DFT results

Crystal  Symmetry  Case  Functional  Remark  m$_e$* [mₑ]
Ag1 C1 N1 O1  P2$_1$/m  -  PBEsol+D3(BJ)  doubtful  1.73
Mg4ZnSSe4  P1  -3% uniaxial strain along [001], other dimensions held  HSE06 hybrid DFT  -  0.21